formula  symmetry  system  theory  remark  result
rutile titanium dioxide  -  vanadium substitutional on titanium, total magnetization (μB): 0 for q = +1, 1 for q = 0  DD-r²SCAN + one-dimensional multiphonon theory with HSE06 coupling  depends on the cell's size; the host also self-traps holes; other routes probably dominate; depends on where the coupling is taken; such values missed their lab check badly, and real capture can be far faster  direct multiphonon hole capture cross-section at room temperature, charge state 0 1.4e-17 cm²
hexagonal La2O3  P-3m1  Fe on La's site, net spin 6 μB at charge +3 and 7 μB at charge +2, in a metastable form at charge +3  DD-r²SCAN + one-dimensional multiphonon theory with HSE06 coupling  the same atoms are lower as another defect; may be a broken-symmetry spin state; the host also self-traps holes; such values missed their lab check badly, and real capture can be far faster  direct multiphonon hole capture cross-section at room temperature, charge state +2 3.2e-18 cm²